{"compound": "amorphous In-Ga-Zn oxide (In:Ga:Zn = 2:1:1)", "system": "Ga atom (bonded to 4 O; 3.93 Å from the defect) at an O vacancy (charge +2; the missing O was bonded to 4 In; nearest metals In at 2.1 Å, In at 2.2 Å, In at 2.6 Å, In at 2.9 Å and In at 3.5 Å)", "method": "r²SCAN", "remark": "such values missed their lab check; a learned potential made the glass", "C_Q(⁷¹Ga) [MHz]": -6.3, "η_Q": 0.69}
{"compound": "low-density a-InGaZnO4 (ρ = 4.75 g/cm³)", "system": "Ga atom (bonded to 4 O at 1.80 to 1.89 Å), defect-free, melt-quenched sample 1", "method": "HSE06 on r2SCAN geometries", "remark": "such values missed their lab check; a learned potential made the glass", "C_Q(⁷¹Ga) [MHz]": 16.4}